According to r²SCAN ΔSCF on r²SCAN+rVV10 geometries, a surface Hf atom (bonded to 6 O, and to N of the adsorbate; 1.9 Å below the adsorbate-free surface's top heavy atom) beside intact adsorbed Hf(NMe2)4 on hydroxylated m-HfO2(-111) with 2.3 terminal OH, 2.3 bridging OH and 2.3 H2O per nm² (θ = 0.76 nm⁻²) (remark: its lab check passed, but had no case like this; its calibration, in a metal, may not carry over; at best metastable, as a reacted form is lower; a bond of the surface opens; less sure for a transition metal in a compound) has a Hf 4f7/2 binding energy (referenced to the vacuum level of the adsorbate-free surface, calibrated to one measured line) of 20.92 eV.